First-principles data

When neutral interstitial hydrogen (H(i)) in ordered In0.625Ga0.375N [P-4, No. 81] (32-atom cell, from the pure elements) is calculated with DFT (PBE), the formation energy is 0.97 eV. We ran DFT (PBE) on a slab cut parallel to the (311) plane of Al (aluminium) (about 11 Å thick, with Ag for the outermost Al) (remark: doubtful) and found that its density of states within about 0.2 eV of the Fermi level is 0.387 states/eV per atom. We ran PBE+D3(BJ) on a two-dimensional structure of SnZnSe2 [R3m, No. 160] (1 layer) (remark: doubtful) and found that its electron affinity is 4.83 eV. When CSi2(100) surface [Imm2, No. 44] (8.0 Å film) is calculated with RPBE, the surface energy is 1.50 J/m².